Crystal, Symmetry, Case, Functional, Remark, Isotropic part of the fluorine-19 hyperfine coupling [MHz], b(¹⁹F) in A∥ = a + 2b [MHz]
monoclinic InGaZnO4 (indium gallium zinc oxide), P2/m, "substitutional N impurity at the O site complexed with a substitutional F impurity at the O site (N_O–F_O), Ga and Zn ordered in rows, charge +1, spin 1/2, on the O site with 2 Ga and 2 Zn at a mean 2.03 Å and the O site with 3 In and 1 Zn at a mean 2.12 Å, about Cs symmetry, nucleus: F with 1 Zn at 2.20 Å and 3 In at 2.29 to 2.30 Å, part of the defect, 2.86 Å from the atom with the most spin", PBEsol on HSE06 geometries, in a test radical the isotropic part was over 25% off the all-electron value, 8.70, 13.8